Simulation summary

With PET-OMat-S+D3(BJ) (machine-learned potential), we obtain for BeHg2STe2 [P63mc] a volume of 27.2 Å3/atom. With DD-r2SCANH, we obtain for Hf₂N₂S [I4/mmm] a computed electronic band gap of 3.09 eV.